Compound, System, Theory, Remark, Mean initial-state O 1s binding-energy shift (relative to the same atoms without the defect) [eV]
amorphous InGaZnO4 (cooled at 3 K/ps), "11 O atoms (those within 4 Å of the defect) at an O vacancy (charge +2; the missing O was bonded to 2 In, 1 Ga and 1 Zn; nearest metals In at 2.4 Å, In at 2.5 Å, Zn at 2.5 Å, Ga at 2.9 Å and Ga at 3.4 Å)", r2SCAN meta-GGA, "not checked against measurements; a learned potential made the glass; without the cell's charged background, about 0.2 eV higher per unit of positive charge", 0.06